Simulation summary

dithallium tritelluride (space group C2/c) by r2SCAN meta-GGA -> average sound velocity vm 1.20 km/s, fastest elastic wave speed in any crystal direction 2.47 km/s, minimum sound velocity over all directions 0.86 km/s, polycrystalline acoustic impedance 15.9 MRayl, Cahill–Watson–Pohl κL,min at T = 300 K 0.22 W/m-K
Cu2CoO4 (space group Fd-3m) by r2SCAN+U -> average sound velocity vm 3.71 km/s, fastest elastic wave speed in any crystal direction 7.10 km/s, minimum sound velocity over all directions 2.74 km/s, polycrystalline acoustic impedance 40.0 MRayl, Cahill–Watson–Pohl κL,min at T = 300 K 1.29 W/m-K
ZnSc2S4 (space group Fd-3m) by r2SCAN meta-GGA -> average sound velocity vm 3.76 km/s, fastest elastic wave speed in any crystal direction 6.61 km/s, minimum sound velocity over all directions 2.92 km/s, polycrystalline acoustic impedance 20.7 MRayl, Cahill–Watson–Pohl κL,min at T = 300 K 0.85 W/m-K
MoSi2-type OsAl2 by r2SCAN meta-GGA -> average sound velocity vm 4.39 km/s, fastest elastic wave speed in any crystal direction 6.89 km/s, minimum sound velocity over all directions 3.40 km/s, polycrystalline acoustic impedance 63.8 MRayl, Cahill–Watson–Pohl κL,min at T = 300 K 1.17 W/m-K
MoTeSe (space group P-3m1) by r2SCAN+D4 -> average sound velocity vm 2.06 km/s, fastest elastic wave speed in any crystal direction 4.59 km/s, minimum sound velocity over all directions 1.41 km/s, polycrystalline acoustic impedance 24.2 MRayl, Cahill–Watson–Pohl κL,min at T = 300 K 0.49 W/m-K
AgIn5Se8 (space group P-42m) by r2SCAN+rVV10 -> average sound velocity vm 1.83 km/s, fastest elastic wave speed in any crystal direction 3.59 km/s, minimum sound velocity over all directions 1.15 km/s, polycrystalline acoustic impedance 17.3 MRayl, Cahill–Watson–Pohl κL,min at T = 300 K 0.38 W/m-K
Cu2CdSnTe2Se2 (space group C2) by r2SCAN+rVV10 -> average sound velocity vm 2.08 km/s, fastest elastic wave speed in any crystal direction 4.02 km/s, minimum sound velocity over all directions 1.45 km/s, polycrystalline acoustic impedance 22.5 MRayl, Cahill–Watson–Pohl κL,min at T = 300 K 0.45 W/m-K
Y2ZrO5 (space group P2_1/c) by r2SCAN meta-GGA -> average sound velocity vm 4.22 km/s, fastest elastic wave speed in any crystal direction 7.70 km/s, minimum sound velocity over all directions 3.42 km/s, polycrystalline acoustic impedance 37.9 MRayl, Cahill–Watson–Pohl κL,min at T = 300 K 1.18 W/m-K
aluminum tetraoxycarbide (space group Cmc2_1) by r2SCAN meta-GGA -> average sound velocity vm 5.72 km/s, fastest elastic wave speed in any crystal direction 10.47 km/s, minimum sound velocity over all directions 4.50 km/s, polycrystalline acoustic impedance 25.4 MRayl, Cahill–Watson–Pohl κL,min at T = 300 K 1.44 W/m-K
magnesium tetraboride (space group Pnma) by r2SCAN meta-GGA -> average sound velocity vm 7.39 km/s, fastest elastic wave speed in any crystal direction 14.28 km/s, minimum sound velocity over all directions 4.26 km/s, polycrystalline acoustic impedance 28.6 MRayl, Cahill–Watson–Pohl κL,min at T = 300 K 1.79 W/m-K
CsAgThS3 (space group Cmcm) by r2SCAN+rVV10 -> average sound velocity vm 2.15 km/s, fastest elastic wave speed in any crystal direction 4.48 km/s, minimum sound velocity over all directions 1.67 km/s, polycrystalline acoustic impedance 19.0 MRayl, Cahill–Watson–Pohl κL,min at T = 300 K 0.43 W/m-K
monoclinic tungsten(VI) oxide (space group P2_1/c) by r2SCAN+U -> average sound velocity vm 2.80 km/s, fastest elastic wave speed in any crystal direction 4.53 km/s, minimum sound velocity over all directions 1.97 km/s, polycrystalline acoustic impedance 27.5 MRayl, Cahill–Watson–Pohl κL,min at T = 300 K 0.83 W/m-K